{"formula": "CsMgAgTe2", "sg": "Cmme", "xc": "r²SCAN", "ρ_calc [g cm⁻³]": 4.706, "average nearest-neighbor distance [Å]": 2.949, "cell parameter a [Å]": 6.765, "lattice parameter b [Å]": 15.68, "cell length c [Å]": 6.921, "avg. NN distance at the Te site (3 neighbors) [Å]": 2.764}
{"formula": "TaP4", "sg": "C2/c", "xc": "GGA-PBEsol", "ρ_calc [g cm⁻³]": 5.982, "average nearest-neighbor distance [Å]": 2.263, "cell parameter a [Å]": 5.360, "lattice parameter b [Å]": 11.39, "cell length c [Å]": 5.923, "conventional unit-cell parameter β [°]": 110.6}
{"formula": "Sc4P3S", "sg": "Cmmm", "xc": "r²SCAN", "ρ_calc [g cm⁻³]": 3.417, "average nearest-neighbor distance [Å]": 2.632, "cell parameter a [Å]": 7.490, "lattice parameter b [Å]": 10.58, "cell length c [Å]": 3.740, "avg. NN distance at the P site (6 neighbors) [Å]": 2.637}
{"formula": "Ir4N", "sg": "Pm-3m", "xc": "r²SCAN", "ρ_calc [g cm⁻³]": 19.70, "average nearest-neighbor distance [Å]": 2.188, "cell parameter a [Å]": 4.041, "Ir-site bond distance averaged over the first neighbor shell [Å]": 2.578}
{"formula": "AgZnBiO4", "sg": "I-4", "xc": "r²SCAN", "ρ_calc [g cm⁻³]": 6.466, "average nearest-neighbor distance [Å]": 2.005, "cell parameter a [Å]": 5.459, "cell length c [Å]": 7.689, "avg. NN distance at the Bi site (4 neighbors) [Å]": 2.030}
{"formula": "MnCoRhSn", "sg": "Pmmm", "xc": "GGA-PBEsol", "ρ_calc [g cm⁻³]": 9.895, "average nearest-neighbor distance [Å]": 2.641, "cell parameter a [Å]": 3.344, "lattice parameter b [Å]": 4.088, "cell length c [Å]": 4.118, "avg. NN distance at the Rh site (14 neighbors) [Å]": 2.819}
{"formula": "CsRbLi4Br6", "sg": "C2/m", "xc": "r²SCAN", "ρ_calc [g cm⁻³]": 3.520, "average nearest-neighbor distance [Å]": 2.734, "cell parameter a [Å]": 7.251, "lattice parameter b [Å]": 13.34, "cell length c [Å]": 7.248, "conventional unit-cell parameter β [°]": 102.5}
{"formula": "Ga3AlPAs3", "sg": "Pmm2", "xc": "r²SCAN", "ρ_calc [g cm⁻³]": 4.609, "average nearest-neighbor distance [Å]": 2.425, "cell parameter a [Å]": 3.973, "lattice parameter b [Å]": 3.973, "cell length c [Å]": 11.23, "avg. NN distance at the P site (4 neighbors) [Å]": 2.393}
{"formula": "GeScSbSe", "sg": "P3m1", "xc": "r2SCAN+D3(BJ)", "ρ_calc [g cm⁻³]": 4.403, "average nearest-neighbor distance [Å]": 2.619, "cell parameter a [Å]": 4.102, "cell length c [Å]": 8.240, "avg. NN distance at the Sc site (4 neighbors) [Å]": 2.595}
{"formula": "Sc3B4", "sg": "Immm", "xc": "r²SCAN", "ρ_calc [g cm⁻³]": 3.533, "average nearest-neighbor distance [Å]": 2.109, "cell parameter a [Å]": 3.164, "lattice parameter b [Å]": 3.548, "cell length c [Å]": 14.91, "Sc-site bond distance averaged over the first neighbor shell [Å]": 2.560}
{"formula": "TaPdCu", "sg": "P-6m2", "xc": "r²SCAN", "ρ_calc [g cm⁻³]": 13.27, "average nearest-neighbor distance [Å]": 2.568, "cell parameter a [Å]": 4.337, "cell length c [Å]": 2.696, "avg. NN distance at the Pd site (11 neighbors) [Å]": 2.724}
{"formula": "ordered Hf0.5Ti0.5O2", "sg": "Pmn21", "xc": "r²SCAN", "ρ_calc [g cm⁻³]": 6.301, "average nearest-neighbor distance [Å]": 1.941, "cell parameter a [Å]": 3.892, "lattice parameter b [Å]": 3.918, "cell length c [Å]": 10.04, "O-site bond distance averaged over the first neighbor shell [Å]": 2.001, "measured": "Hf0.5Ti0.5O2 (Pbcn): density 7.21 g/cm³"}